Computed values

crystal & symmetry & theory & result \\
\hline
Sc$_{2}$NbCrC$_{3}$ & Cmcm, #63 & r2SCAN & nearest neighbours (Cr–C) 1.85 Å; nearest neighbours (Nb–C) 2.10 Å; nearest neighbours (Sc–C) 2.27 Å \\
Sc8CAs3Se3 & R-3m & r2SCAN & nearest neighbours (Sc–C) 2.33 Å; nearest neighbours (Sc–As) 2.64 Å; nearest neighbours (Sc–Se) 2.75 Å \\
MgIrIn4 & Pmma & r2SCAN & nearest neighbours (Ir–In) 2.64 Å; nearest neighbours (Mg–Ir) 2.67 Å \\
Ag3CmF7 & Cm & r2SCAN & nearest neighbours (Ag–F) 2.23 Å; nearest neighbours (Cm–F) 2.25 Å \\